a near-interface Si dangling bond (3 × C back bonds) with CH3 added, SiO2 on polar 4H-SiC faces (0.8 Å deep in 4H-SiC, interface 1, Si-face (0001) 4H-SiC/SiO2) was studied in DFT-HSE06 (remark: one site in one model; the site was built around H, so may be tight; a lower structure may be missing; its depth differs with its charge; not checked against measurements), where its binding energy (positive if bound) relative to a free CH3 radical (charge 0 before and after) equals 1.58 eV, its binding energy (positive if bound) relative to a free CH3 radical (Fermi level at the VBM of 4H-SiC) equals -0.14 eV, its binding energy (positive if bound) relative to a free CH3 radical (Fermi level at mid-gap of 4H-SiC) equals 1.42 eV and its binding energy (positive if bound) relative to a free CH3 radical (Fermi level at the CBM of 4H-SiC) equals 1.49 eV.